Calculated properties

compound & system & theory & result \\
\hline
clean InP(110) slab & reaction Sb (adatom) + P (top layer) → Sb (top layer) + P (adatom) (incorporation of an adatom), 1.47 nm² cell & r²SCAN+rVV10 & mean length of the Sb atom's bonds to the host (as an adatom) 2.93 Å \\
2×1 reconstruction of the clean Si(001) surface & neutral Sb atom on Si's site, 2.36 nm² cell & r²SCAN+rVV10 & mean length of the Sb atom's bonds to the host (in the sixth atomic layer) 2.56 Å; mean length of the Sb atom's bonds to the host (in the ninth atomic layer) 2.55 Å \\